## Al1 O1 P1 Se3 [No. 1]
DFT (PBEsol) results
G_VRH: 15.81 GPa
Young's modulus (Voigt–Reuss–Hill average): 38.43 GPa
Poisson's ratio (Voigt–Reuss–Hill average): 0.215
polycrystalline P-wave velocity: 3.444 km/s
polycrystalline transverse sound velocity: 2.074 km/s

## WVPd4 [P4/mmm]
PET-OMAD-S (machine-learned potential) results
enthalpy of formation: -0.18 eV/atom

## Hf1 N3 V1 W1 [No. 44]
HSE06 hybrid DFT results
remark: doubtful: a missing or small moment may come from starting with too little spin, or none
D(E) averaged from about 0.2 eV below to about 0.2 eV above E_F: 0.334 states/eV per atom

## Ge1 Pt1 Sr2 [No. 38]
PET-OMAD-S (machine-learned potential) results
wavenumber of the lowest-lying optical phonon at the Brillouin zone centre (negative if imaginary): 50.69 cm^-1